compound; symmetry; case; method; remark; result
Cu₃PSe₄; Pmn2₁, no. 31; +1% uniaxial deformation along [100]; r²SCAN; -; "longest P–X distance (X = first-shell neighbor) 2.286 Å; average Poisson strain -0.277 %"
MnSn₂TaO₈; Immm, no. 71; -; MACE-MPA-0 (machine-learned potential); -; "polycrystalline shear modulus in the Voigt-Reuss-Hill approximation 79.14 GPa; VRH Young's modulus 205.7 GPa; highest zone-center phonon frequency of the computed cell 755.4 cm-1; total-energy difference E − E(ordered Cmmm) -3.504 meV atom⁻¹; VRH Poisson's ratio 0.299; polycrystalline longitudinal sound velocity 6.365 km/s"
BaCaSbBr; R-3m; -; LAK; -; me* 0.67 m_e
CoNi₃Cu₂; P3m1, no. 156; -; GGA-PBEsol; -; "lattice parameter a 2.466 Å; lattice constant c 12.15 Å; crystallographic density Dx 9.397 g/cm3; average distance from each atom to its closest neighbor 2.449 Å"
Ca2Ta2O7; Fd-3m; +2% biaxial strain in the (001) plane; GGA-PBEsol; -; "harmonic mean of the directional hole effective masses 1.606 m_e; energy relative to the unstrained structure 8.982 meV atom⁻¹; average of the two in-plane principal stresses (tension taken as positive) 5.740 GPa"
SrZn4Ge3; P4/mmm; -; r²SCAN; -; "lattice parameter a 4.416 Å; lattice constant c 7.894 Å; crystallographic density Dx 6.116 g/cm3; average distance from each atom to its closest neighbor 2.657 Å"
MgFeF₆; R3̄, no. 148; -; r²SCAN; -; ΔEf -2.78 eV atom⁻¹
AgCuAuSn; Pmmm, no. 47; -; LDA; doubtful; avg. Fermi velocity vF 10.94 10⁵ m/s
Ag₈Ni; I4/mmm, no. 139; under biaxial strain of +3% in the (001) plane; r2SCAN+rVV10; -; cell volume per atom 16.3 Å3/atom
Rb₂CoF₆; Fm3̄m, no. 225; -; HSE; -; computed energy band gap 1.26 eV
Ge₃Ga₂Te₆; R3̄m, no. 166; -; optB88-vdW; doubtful: it includes the strain energy of another functional's geometry; ΔEf -0.12 eV atom⁻¹
SnSbSe₂; P2₁/m, no. 11; -; SevenNet-l3i5 (machine-learned potential); without LO-TO splitting; maximum zone-center phonon frequency (no LO-TO splitting) 186 cm-1